* pristine wurtzite ZnO(10-10), top Zn atom (originally bonded to 3 O) carrying 2 Cl and 2 PMe3 (the surface has 2 H on its O atoms), A = 1.34 nm² per surface cell: r²SCAN+rVV10 (remark: a state may be metastable) q_Bader(Zn) 0.99 e, total ligand charge from Bader analysis -0.87 e, outward relaxation of the Zn atom 2.34 angstrom, shortest zinc–surface bond length 1.93 angstrom, number of surface atoms still bonded to the Zn atom 1